First-principles data

Formula; System; Method; Remark; Newly formed Ti–O bond distance in the final state [angstrom]
hydroxylated α-Al2O3(0001), with 15.3 bridging OH per nm²; reaction O-H* + Ti(C5Me5)(OMe)3 → O-Ti(C5Me5)(OMe)2* + MeOH (first ligand exchange), simulation cell of area 1.37 nm²; r2SCAN+rVV10; other bonds change too; 1.79